In2Ga2Al3P7 in I-4m2, -2% uniaxial strain along [001]
functional: DFT-PBEsol
hole effective mass m_h* harmonically averaged over directions: 0.388 m_0
E_strain: 2.060 meV per atom
uniaxial tensile stress (negative in compression): -1.461 GPa

rhombohedral AsBiSeTe2 in R3m
functional: r2SCAN+D3(BJ)
hole effective mass m_h* harmonically averaged over directions: 0.262 m_0

monoclinic B3Ga4P7 in Cm, uniaxial [001] strain of +3%
functional: DFT (LDA)
hole effective mass m_h* harmonically averaged over directions: 0.267 m_0

tetragonal BST 50/50 (BaSrTi2O6) in P4/mmm, in the BaSrHf2O6 lattice
functional: DFT-PBE
remark: doubtful
hole effective mass m_h* harmonically averaged over directions: 1.333 m_0

orthorhombic ordered Ge0.0625Si0.9375 in Amm2, +0.5% equibiaxial strain in (010)
functional: revTPSS
hole effective mass m_h* harmonically averaged over directions: 0.226 m_0

orthorhombic Al2GaInSb4 in Pmm2, at a pressure of 3 GPa
functional: DFT-PBE
hole effective mass m_h* harmonically averaged over directions: 0.106 m_0

CuBiSeCl2 in Cmcm
functional: MS2
remark: doubtful
hole effective mass m_h* harmonically averaged over directions: 1.147 m_0

SnIn2ZrO6 in R32
functional: DFT-r2SCAN
hole effective mass m_h* harmonically averaged over directions: 1.797 m_0